DFT results

- bare molybdenum(110), reaction Mo-[C3H7Si]* + MoO2Cl2 → Mo-MoOCl2(O[C3H7Si])* at a full inhibitor layer of trichloro(propyl)silane (bound by Si(nPr)Cl3 → SiC3H7* + 3 Cl*; 2.0 per nm²), 1.54 nm² of surface per supercell: optB88-vdW//r2SCAN+rVV10 (remark: not checked against measurements; from a constrained structure, not a true saddle; the top may be a constrained point on the way into the layer) E$_{TS}$ − E(separated reactants) -0.57 eV
- fragmentation of gaseous Al(SiH$_3$)$_3$ into Al(SiH$_3$)$_2$ and SiH$_3$⁻ upon electron capture: ωB97M-V//ωB97X-D3(BJ) (remark: not checked against measurements) 0 K thermochemical limit for the reaction 1.45 eV
- TiAl (P4/mmm, No. 123), isolated [001] wire in vacuum, 0.78 nm in diameter,, indices of the four-atom cell, 12 atoms per repeat, as Al6Ti6: RPBE on rescaled r2SCAN geometries (remark: not checked against measurements) energy per atom relative to the bulk crystal at 0 K 0.996 eV/atom, (E − E$_{bulk}$)/A at 0 K (A the nominal surface area) 1.89 J/m2
- low-density a-InGaZnO$_4$ (ρ = 5.53 g/cm³), Ga atom (bonded to 4 O; 3.27 Å from the defect) at interstitial H (charge +1; as a hydroxyl; nearest metals Ga at 2.4 Å, In at 2.7 Å, Ga at 2.8 Å, Zn at 2.9 Å and Ga at 2.9 Å): HSE06 on r2SCAN geometries (remark: such values missed their lab check; a learned potential made the glass) ⁷¹Ga quadrupolar coupling constant C_Q -11.7 MHz
- amorphous HfO2 with 6.7 OH per nm², reaction O-H* + HfCp2Cl2 → O-Hf(C5H5)Cl2* + CpH (HfCp2Cl2 = dichlorobis(cyclopentadienyl)hafnium) at a full inhibitor layer of butanethiol (bound by BuSH + OH* → C4H9S* + H2O; 3.3 per nm²), 1.19 nm² cell: HSE06-D3(BJ)//r2SCAN+rVV10 (remark: not checked against measurements; a surface atom is drawn up, over an unknown barrier; from a constrained structure, not a true saddle; one patch of a glass that a learned potential made) E$_{TS}$ − E(separated reactants) 1.36 eV, reaction barrier from the adsorbed state 2.27 eV, shift of the transition-state energy by the inhibitor, inhibited less uninhibited surface, each at its best site 2.19 eV
- the gas-phase dissociative electron attachment e⁻ + SiBr3I → SiBr3⁻ + I: CCSD(T)//ωB97X-D3(BJ) (remark: not checked against measurements) 0 K thermochemical limit for the reaction -0.20 eV
- bare ruthenium(0001), full inhibitor layer of C6H6 (bound by C6H6 → C6H6*), inhibitor coverage 2.5 nm⁻² (molecules), 1.57 nm² cell: RPBE//r2SCAN+rVV10 (remark: r2SCAN+rVV10 missed its lab check on layers' densities and losses) mean reaction energy, ΔE$_{rxn}$, per molecule -0.12 eV, ΔE$_{rxn}$ for re-adsorbing the most weakly bound molecule 0.53 eV
- β-Si3N4(0001) with 6.0 NH2 and 6.0 NH per nm², band of the wag of NH2 bonded to Si (3 modes per cell), 1.5 nm² cell: DFT-PBEsol (remark: not checked against measurements; less sure, as it couples to atoms that were held; rough, from few k-points) infrared band strength per cell, summed over the two in-plane axes 2.4 km/mol
- amorphous 2:1:2 indium-gallium-zinc oxide, O atom (bonded to 1 In, 1 Ga and 2 Zn at 1.93 to 2.22 Å), pristine, quenched model 2: HSE06 on r2SCAN geometries (remark: such values missed their lab check; a learned potential made the glass) electric quadrupole coupling constant C_Q of the O-17 nucleus 3.64 MHz
- clean TiN(100), reaction [C2H5S]* + Ru(tmm)(CO)3 → [C2H5S]Ru(tmm)(CO)2* + CO (Ru(tmm)(CO)3 = tricarbonyl(trimethylenemethane)ruthenium) at a full inhibitor layer of ethanethiol (bound by EtSH → C2H5S* + ½ H2; 5.0 per nm²), lateral cell area 1.78 nm², under 10 Pa of gas: transition-state theory on optB88-vdW//r2SCAN+rVV10 (remark: not checked against measurements; an unconfirmed saddle; its electronic state is in doubt; other bonds change too; with estimated vibrations) activation energy for reaction out of the adsorbed state from the Arrhenius equation at 250 °C 1.97 eV, log10(k/s⁻¹) from the adsorbed state at 250 °C -7.7
- 180° polarization domain wall on (10-10) in wurtzite-structure Al$_{0.574}$Sc$_{0.213}$Y$_{0.213}$N, zigzag IDB* wall, 1 random configuration, cell size 216 sites: r2SCAN on r2SCAN+rVV10 geometries (remark: not checked against measurements) DW energy 177 mJ/m², average domain wall migration barrier per unit area for a one-step advance of a flat wall 234 mJ/m²
- an antiparallel bilayer of PtS2 in AbC AcB stacking, under a vertical pressure of 2 GPa, sites lettered from the bottom, anions in capitals: rev-vdW-DF2 with spin-orbit coupling (remark: not checked against measurements) interlayer electrostatic potential difference (top minus bottom, averaged over each layer's atoms) 129.5 mV
- amorphous In-Ga-Zn oxide (In:Ga:Zn = 4:1:1), O atom (bonded to 2 In and 1 Zn at 1.92 to 2.09 Å), defect-free, quenched sample 2: HSE06 on r2SCAN geometries (remark: such values missed their lab check; a learned potential made the glass) electric quadrupole coupling constant C_Q of the O-17 nucleus 4.45 MHz
- gaseous RuHCl, name: chlorohydridoruthenium: r2SCAN-D4//ωB97X-D3(BJ) (remark: not checked against measurements; a ground state's spin is unsure) vertical IE 9.54 eV, adiabatic ionisation energy 8.36 eV, vertical electron affinity (VEA) 2.06 eV, adiabatic electron affinity E$_{ea}$ 2.10 eV
- LaF3(0001), ligand transfer F* + Hacac → acac* + HF, which hands acac to a top La atom (originally bonded to 9 F), 1.33 nm² cell: ωB97M-V//r2SCAN+rVV10 (remark: r2SCAN+rVV10 missed its lab check on barriers; a higher saddle may lie on the way; a lower path may exist; other bonds change too) energy barrier from the adsorbed state 1.05 eV, transition-state energy vs. reactants at infinite separation -0.32 eV, reverse barrier from the adsorbed products 0.14 eV
- W$_5$Si$_3$ (I4/mcm, No. 140), 0.2 at% Si above stoichiometry: r2SCAN + transition-state theory with r2SCAN vibrations (remark: this method missed its lab check on diffusion in compounds; leaves out a mechanism that could be faster; a lower path may exist) activation energy for net-transport (non-tracer) diffusion of whole formula units along the c axis at 300 °C 3.00 eV, lg(D$_{∥c}$/(cm²/s)) for net, non-tracer transport of complete formula units, T = 100 °C -42.9, lg(D$_{∥c}$/(cm²/s)) for net, non-tracer transport of complete formula units, T = 300 °C -28.8, lg(D$_{∥c}$/(cm²/s)) for net, non-tracer transport of complete formula units, T = 400 °C -24.9, pre-exponential factor of the net-transport (non-tracer) diffusion coefficient of whole formula units along the c axis 0.004 cm²/s, activation volume of the effective mass-transport diffusion coefficient of complete formula units, non-tracer, ∥ c 0.01 atomic volumes
- 4H-SiC (P6$_3$mc, No. 186), complex of a silicon-site vacancy and a hydrogen interstitial defect, 4H polytype, charge -1, spin 1, on the hexagonal site of Si, about C3v symmetry, nucleus: Si with 4 C at 1.83 to 1.91 Å, 1.83 Å from the atom with the most spin, mean of 6 alike: PBEsol on HSE06 geometries N↑ − N↓ in the atom's Voronoi cell 0.013 electrons
- reaction CoOCl(g) + e⁻ → CoO(g) + Cl⁻(g): r2SCAN-D4//ωB97X-D3(BJ) (remark: not checked against measurements) 0 K thermochemical limit for the reaction 0.67 eV
- gaseous TiHF3, name: trifluorohydridotitanium: B2GP-PLYP-D3(BJ)//ωB97X-D3(BJ) (remark: not checked against measurements) vertical IE 12.28 eV, adiabatic ionisation potential (AIP) for forming the rearranged cation 9.45 eV, vertical electron affinity (VEA) 0.79 eV, adiabatic electron affinity E$_{ea}$ 1.57 eV, vertical detachment energy (VDE) of the anion 2.23 eV
- gas-phase dissociative electron attachment e⁻ + ZrCl3(Me-amd) → ZrCl2(Me-amd) + Cl⁻, Me-amd: N,N'-dimethylacetamidinato: PBE0-D3(BJ)//ωB97X-D3(BJ) (remark: not checked against measurements) 0 K thermochemical limit for the reaction 1.18 eV
- aqueous scission of the germanium–oxygen bond in GeH$_2$(SiH$_3$)-OH (a molecular model for SiGe) by HF in the presence of H$_3$O⁺, reactants plus 3 explicit H2O, preformed etchant complex conc. 1 M, associative mechanism: B3LYP-D4/C-PCM (remark: this method missed its lab check; rough, as its top isn't a saddle) Gibbs free energy at 25 °C of the upper point relative to the lower point (points taken from the ωB97M-V barrier) 25.1 kJ/mol
- amorphous SiO2 with 4.1 OH per nm², reaction O-H* + Hf(OtBu)4 → O-Hf(OtBu)3* + tBuOH (Hf(OtBu)4 = tetrakis(tert-butoxo)hafnium) at a full inhibitor layer of acetic acid (bound by AcOH + OH* → C2H3O2* + H2O; 3.4 per nm²), less one molecule per cell,, 1.45 nm² cell: r2SCAN+rVV10 (remark: not checked against measurements; an unconfirmed saddle; one patch of a glass that a learned potential made; the slab has a lower form) E$_{TS}$ − E(separated reactants) -0.86 eV, reaction barrier from the adsorbed state 0.27 eV
- Si(100)-(2×1), with one F on each dimer atom, etch step (*Si)CF3 → *SiF + CF2(g) (CF2 leaving; once the site has reacted with 2 F2; C in place of the reacting Si atom), 1.18 nm² cell: HSE06-D3(BJ)//r2SCAN+rVV10 (remark: r2SCAN+rVV10 missed its lab check on barriers; a lower path may exist; may include the relief of strain in an etched pit; other bonds change too; the saddle covers only part of the step) activation energy E$_a$ of the reverse reaction from an intermediate 1.28 eV
- the aqueous cleavage of the Si-C bond of Si(CH2SiH3)F2-CH2SiH3 (a cluster model of SiC or SiCO) by acid hydrolysis with H3O⁺, 3 further explicit waters, etchant at 1 mol/L, direct path with no adduct: ωB97M-V/C-PCM//B3LYP-D4 (remark: this method missed its lab check; probably too high, as the hydronium must stay beside the bond) Gibbs free energy barrier at 25 °C (largest rise from the reactants or any preceding minimum) 190.8 kJ/mol, log10 of the Eyring rate constant per bond (s⁻¹) at 25 °C and 1 M etchant -20.6